{"compound": "covellite CuS", "space_group": "P63/mmc", "method": "r2SCAN meta-GGA", "d_NN(S–S) [Å]": 2.10, "d_NN(Cu–S) [Å]": 2.18}